Calculated properties

* Mg3NbN3F (R3m): r2SCAN energy of formation -1.51 eV per atom
* LiAl2C2 (P-3m1): PBEsol energy of formation 0.14 eV per atom
* Co4Be17Al3 (P-43m): r2SCAN energy of formation -0.28 eV per atom
* LiAgTe6 (P1): r2SCAN+rVV10 energy of formation -0.17 eV per atom